| Crystal | Symmetry | Theory | Ideal solar cell efficiency for a 0.5 μm thick absorber with direct absorption only [%] |
|---|---|---|---|
| TlPu2I6 | P-31m | r2SCAN+rVV10 shifted to the HSE06 gap | 11.3 |
| C16H16Cl2N2O3 | P-1 | r2SCAN+rVV10 shifted to the HSE06 gap | 0.7 |
| C36H38 | P-1 | r2SCAN+rVV10 shifted to the HSE06 gap | 1.4 |
| TlTi2Br6 | C2/m | r2SCAN+U+rVV10 shifted to the HSE06 gap | 17.6 |
| C16H10O4 | P2_1/c | r2SCAN+rVV10 shifted to the HSE06 gap | 9.6 |